crystal; symmetry; case; theory; remark; result
KNOF2; Pnma; neutral O vacancy, O-rich; r²SCAN; -; "formation energy before geometry optimization 5.68 eV; change in total magnetization 0.0 μB"
weberite-type Ag₂Te₂O₇; -; -; HSE06 + SOC; The holes are so heavy that they may hop rather than move in bands, which the calculation assumes; "intrinsic electrical conductivity in the a direction divided by the relaxation time at 600 K 0.026 ×10¹⁸ per Ω m s; b-axis electrical conductivity per relaxation time σ/τ of the undoped material at 900 K 0.43 ×10¹⁸ per Ω m s"